Computed values

| Formula | Space group | System | Theory | Remark | Result |
|---|---|---|---|---|---|
| trigonal GeIn3SbSe7 | P3m1 | neutral germanium-on-indium antisite (site 2 of 3), cell size N_atoms = 36 | TPSS | doubtful | total spin magnetic moment of the cell 0.985 Bohr magnetons |
| M'-YTaO4 | P2/c | neutral H interstitial, 24-atom cell | r²SCAN | - | total spin magnetic moment of the cell 1 Bohr magnetons; largest atomic spin magnetic moment 0.483 Bohr magnetons |
| trigonal HfS4Sn | P3m1 | antimony incorporated on the tin sublattice, 25% Sb substitution | PBE0 | doubtful | total spin magnetic moment of the cell 0.500 Bohr magnetons; largest atomic spin magnetic moment 0.084 Bohr magnetons |
| beta-silicon nitride | - | carbon incorporated on the nitrogen sublattice (site 2 of 2), site fraction 1/16 | PBEsol | - | total spin magnetic moment of the cell 1 Bohr magnetons; largest atomic spin magnetic moment 0.343 Bohr magnetons |
| monoclinic ordered Hf0.5Zr0.5SiO4 | C2/m | neutral silicon-site vacancy, cell size N_atoms = 36 | PBEsol | - | total spin magnetic moment of the cell 4 Bohr magnetons; largest atomic spin magnetic moment 1.345 Bohr magnetons |
| tetragonal lanthanum copper oxyselenide | P4/nmm | titanium incorporated on the lanthanum sublattice, site fraction 1/8 | RPBE | - | total spin magnetic moment of the cell 1 Bohr magnetons; largest atomic spin magnetic moment 0.845 Bohr magnetons |
| rhombohedral ordered Cd0.75Zn0.25S0.25Se0.75 | R3m | neutral cadmium-site vacancy, cell size N_atoms = 32 | vdW-DF-cx | doubtful: the moment doesn't fit the electron count, so bands are partly filled on this k-mesh | total spin magnetic moment of the cell 0.872 Bohr magnetons; largest atomic spin magnetic moment 0.222 Bohr magnetons |
| P2-type sodium cobalt oxide | - | lead incorporated on the sodium sublattice, 12.5% Pb substitution | PBE | doubtful | total spin magnetic moment of the cell 0.395 Bohr magnetons; largest atomic spin magnetic moment 0.072 Bohr magnetons |
| AlAs | I-4m2 | Sn substituting for As, under +1.5% of biaxial strain in the (001) plane, 1 in 27 | rVV10 | doubtful: the moment doesn't fit the electron count, so bands are partly filled on this k-mesh | total spin magnetic moment of the cell 0.749 Bohr magnetons; largest atomic spin magnetic moment 0.197 Bohr magnetons |
| H2MnO2 | - | neutral Mn vacancy in a sheet, 35-atom cell | RPBE | not the ground state | total spin magnetic moment of the cell 28 Bohr magnetons; largest atomic spin magnetic moment 4.623 Bohr magnetons |
| trigonal molybdenum sulfide selenide | P-3m1 | bismuth incorporated on the molybdenum sublattice (next to 6 S), 8.33% Bi substitution | PBE+D3(BJ) | doubtful | total spin magnetic moment of the cell 0.498 Bohr magnetons; largest atomic spin magnetic moment 0.172 Bohr magnetons |
| diamond cubic Si | Fd-3m | neutral Si vacancy, 32-atom cell | PBE | doubtful: the moment doesn't fit the electron count, so bands are partly filled on this k-mesh | total spin magnetic moment of the cell 0.667 Bohr magnetons; largest atomic spin magnetic moment 0.091 Bohr magnetons |
| monoclinic Al2GaN3 | Cm | neutral gallium-site vacancy (site 2 of 2), cell size N_atoms = 24 | LDA | - | total spin magnetic moment of the cell 2.99 Bohr magnetons; largest atomic spin magnetic moment 0.629 Bohr magnetons |
| orthorhombic ordered Sn0.75Ge0.25O2 | Pmmm | nitrogen incorporated on the oxygen sublattice (site 4 of 4), site fraction 1/16 | LDA | - | total spin magnetic moment of the cell 1 Bohr magnetons; largest atomic spin magnetic moment 0.294 Bohr magnetons |
| perovskite potassium nickel trifluoride | Pm-3m | neutral fluorine-site vacancy, cell size N_atoms = 40 | r²SCAN | doubtful | total spin magnetic moment of the cell 0.139 Bohr magnetons; largest atomic spin magnetic moment 1.678 Bohr magnetons |
| triclinic As2In3Sb | P1 | neutral indium-site vacancy (site 5 of 6), cell size N_atoms = 24 | BLYP | doubtful | total spin magnetic moment of the cell 0.001 Bohr magnetons; largest atomic spin magnetic moment 0.000 Bohr magnetons |